Crystal & Space group & Functional & Density of states within about 0.2 eV of the Fermi energy [states/eV per atom] \\
\hline
CdAu$_{5}$ & P$\bar{6}$2m & HSE & 0.233 \\